Compound; Space group; Case; Functional; Remark; Formation energy [eV atom⁻¹]
cubic perovskite cesium calcium chloride; -; -; PBE+D3; -; -2.49
ordered Si₂.₅Ge₀.₅C₂; I4̄m2, tetragonal; -; LDA; doubtful: it includes the strain energy of another functional's geometry; 0.00
CuPdNiGa; F4̄3m, cubic; -; PW91; -; -0.30
KLaFeTaO₆; F4̄3m, cubic; -; PBE; doubtful; -2.43
K₂TaNbO₆; Fm3̄m, cubic; -; PBE; -; -2.61
Cd₄MgZnSe₂Te₄; P3m1, trigonal; -; PBEsol; -; -0.53
TiNi2Al; Fm-3m; -; PBE; -; -0.62
YLuO₃; P3m1, trigonal; P3m1 order with 33% unlike pairs; vdW-DF-cx; doubtful: it includes the strain energy of another functional's geometry; -3.85
SnPbGe₂P₂As₂; Cm, monoclinic; -; r2SCAN; -; 0.08
BaCd2PAs; P4mm; -; PET-OMAD-S (machine-learned potential); -; -0.49
TiMoCo₂Si₂; Pmn2₁, orthorhombic; -; MACE-MPA-0 (machine-learned potential); -; -0.70
MoZr5N6; P-6m2; -; PBEsol; -; -1.62